First-principles data

## Y2Pd4AuGe3 [P-4m2]
r2SCAN results
field gradient Vzz (Y): 3.75 ×10²¹ V/m²
field gradient's asymmetry (Y): 0.40

## NaLiCa2F6 (sodium lithium calcium fluoride) [R3]
r2SCAN + spin-orbit coupling results
valence spin splitting: 0.00 meV
conduction spin splitting: 0.00 meV